Simulation summary

Task: estimate the r²SCAN with semicore states result for an O atom (bonded to 1 In, 1 Ga and 1 Zn at 1.82 to 2.16 Å) in amorphous InGaZnO4 of low density (5.24 g/cm³) (defect-free, quenched sample 7) (remark: such values missed their lab check; a learned potential made the glass).
Answer: quadrupole coupling C_Q of ¹⁷O 3.88 MHz